Calculated properties

Compound, System, Theory, Remark, Mean static permittivity, Static permittivity normal to the film, Static permittivity along a, Static permittivity along b, Static permittivity along c
perovskite-structured BaTiO3, "(111) film clamped to the lattice of SrRuO3, space group R3m, pseudocubic axes a ≤ b ≤ c, single domain at 0 K and fixed strain", DFT-PBEsol, "the same calculation in r2SCAN+rVV10 missed its lab check; functionals disagree over twofold along one direction; the cell is polar, so this may be a frozen ferroelectric's response", 76.7, 59.5, 76.1, 76.1, 77.9